HoCo3Cu2 (space group #191) | DFT (r2SCAN) | G: 58.2 GPa | elastic modulus: 152 GPa | Poisson's ratio ν: 0.31 | density ρ: 9.33 g/cm3 | hydrostatic bulk modulus: 131 GPa | universal anisotropy: 0.10
NdNbO4 (space group C2/c) | DFT (r2SCAN) | C44: 56.3 GPa | C55: 59.7 GPa | C66: 40.7 GPa | C15: 42.5 GPa | C25: 6.3 GPa | C35: -23.2 GPa